DFT results

## Ag3PSe4 [P-43n], neutral P vacancy defect, 32-atom cell
DD-r²SCANH results
remark: doubtful: the moment doesn't fit the electron count, so bands are partly filled on this k-mesh
calculated highest occupied to lowest unoccupied eigenvalue gap: 0.000 eV
net spin magnetic moment per cell: 3.5 μB
largest local magnetic moment (spin contribution): 0.414 μB

## In7PbO12 [P1], close pair
r2SCAN results
remark: doubtful: the reference from which the result counts may be unsound
pair interaction energy (negative = attractive): -0.485 eV

## NiCu2Zn3 [P-3m1]
PET-OMat-S (machine-learned potential) results
cell volume per atom: 12.6 Å^3/atom

## Mg3GeSi4N8 [C2], neutral Mg vacancy (site 2 of 2), 32-atom cell, from the pure elements
r²SCAN+rVV10 results
remark: doubtful: it includes the strain energy of another functional's geometry
formation energy E_f: 1.94 eV

## In2B2PAs3 [Cm], neutral As vacancy defect (next to 2 B), 32-atom cell
r2SCAN results
maximum displacement of a host atom from its unrelaxed position: 0.484 Å

## Ba2MgH6 [Fm-3m], (111) facet, 9.2 Å film
HSE06 results
distance between the top and bottom atomic planes of the slab: 6.725 Å
shortest interatomic distance d_min: 1.912 Å

## CrPt5As [P4/mmm], Al substituting for Pt (12-fold site), 1 in 20
SOGGA results
density of states within about 0.4 eV of the Fermi energy: 0.756 states/eV per atom
spin polarization near the Fermi level: 59.25 %
net spin magnetic moment per cell: 13.27 μB
largest local magnetic moment (spin contribution): 2.872 μB

## Cs2PoI6 [Fm-3m], (111) facet, 6.8 Å film
PBEsol results
electron affinity (EA): 4.03 eV

## Ti4MoRh11 [Ama2], far pair
PBEsol results
density of states within about 0.4 eV of the Fermi energy: 0.851 states/eV per atom
pair interaction energy (negative = attractive): 0.171 eV

## CsPO2H2 [Pnma], (100) facet, 12.7 Å film
v2-sregTM results
ionization potential (IP): 5.74 eV

## Ba2Ga3Ge [P6/mmm]
r²SCAN+D3(BJ) results
density of states within about 0.4 eV of the Fermi energy: 0.419 states/eV per atom

## Tl2InBiBr6 [R3], Te on the Br site (site 2 of 2), 1 in 18
r2SCAN results
unit-cell edge length a: 8.078 Å
unit-cell edge length c: 20.50 Å
average nearest-neighbor distance at the 4-coordinate dopant site: 3.146 Å
volume change per atom: -2.331 %

## Sc4CNS2 [P2/m]
HISS results
cell volume per atom: 14.6 Å^3/atom

## ordered In0.5Al0.5Se [Cc]
PBEsol results
lowest q = 0 optical phonon frequency ν_opt (minus sign if imaginary): 36.86 1/cm

## Ca2IrGaO6 [C2/m], Si on the Ga site, 1 in 4
r2SCAN results
density of states within about 0.4 eV of the Fermi energy: 0.304 states/eV per atom
spin polarization near the Fermi level: -70.40 %
net spin magnetic moment per cell: 6.993 μB
largest local magnetic moment (spin contribution): 0.857 μB

## Pt3Ni3Ge2Si4 [Pmm2], Ga on the Si site (site 3 of 4), 1 in 16
BEEF-vdW results
remark: doubtful: it includes the strain energy of another functional's geometry
substitution energy E_sub: -0.27 eV

## ordered AgCl0.5I0.5 [I-42d]
GFN1-xTB (tight binding) results
cell volume per atom: 31.7 Å^3/atom

## Mg4Cd4Se5Te3 [Pm]
r2SCAN results
unit-cell edge length a: 7.603 Å
cell length b: 4.404 Å
unit-cell edge length c: 14.34 Å

## VIr2TeSe5 [Cm]
SevenNet-0 (machine-learned potential) results
VRH shear modulus G: 23.44 GPa
Hill-averaged Young's modulus: 62.49 GPa
maximum zone-centre phonon frequency ω_max of the modelled cell: 234.0 1/cm
energy relative to the composition-weighted average of VIr2Te6 and VIr2Se6 in their C2/m forms: 26.62 meV/atom
Poisson's ratio ν_H in the Hill approximation: 0.333
longitudinal wave velocity of the polycrystalline aggregate: 3.318 km s⁻¹

## FeNi6Ge [P4/mmm], Pt on the Fe site, 1 in 4
PBEsol results
substitution energy E_sub: 0.36 eV

## TiV5W6 [Immm], (001) surface, 13.0 Å film
PBEsol results
calculated bandgap: 0.00 eV

## ordered CdSe0.5Te0.5 [Pmn2_1]
PET-MAD-S 1.6 (machine-learned potential) results
cell volume per atom: 31.9 Å^3/atom

## CsLiCdO2 [P-1]
HSEsol results
calculated bandgap: 2.82 eV

## L12 Fe3Pt [Pm-3m], (311) surface, 5.5 Å film
MEAM (force field) results
surface energy γ: 2.72 J/m^2

## Sc3Co2Al4 [P-6], neutral antisite Al on the Sc sublattice, 27-atom cell
PBEsol results
density of states within about 0.4 eV of the Fermi energy: 0.580 states/eV per atom
spin polarization near the Fermi level: -7.09 %
net spin magnetic moment per cell: 1.355 μB
largest local magnetic moment (spin contribution): 0.485 μB

## BaAgSi [P6_3/mmc]
PET-OMAD-S (machine-learned potential) results
remark: without LO-TO splitting
highest-frequency Γ mode without LO–TO splitting: 259 1/cm

## SrRh6GeAs3 [P-6m2], P on the As site, 1 in 9
r2SCAN results
density of states within about 0.4 eV of the Fermi energy: 0.446 states/eV per atom

## La3ScO6 [R3]
r2SCAN results
cell volume per atom: 15.7 Å^3/atom

## LiCdBO3 [P-1], (001) facet, 16.5 Å film
HSE06 results
surface energy γ: 0.30 J/m^2

## PbClI [P3m1]
vdW-DF-cx results
cell volume per atom: 36.1 Å^3/atom

## WCo [R-3m], (11-20) facet, 8.0 Å film
LDA results
net spin moment: 0.27 μB per atom

## Fe2Co5Ge [Pbam], Si on the Ge site, 1 in 4
HSE06 results
remark: doubtful: the cell isn't fully relaxed
density of states within about 0.4 eV of the Fermi energy: 0.291 states/eV per atom
spin polarization near the Fermi level: -26.12 %
net spin magnetic moment per cell: 61.49 μB
largest local magnetic moment (spin contribution): 3.317 μB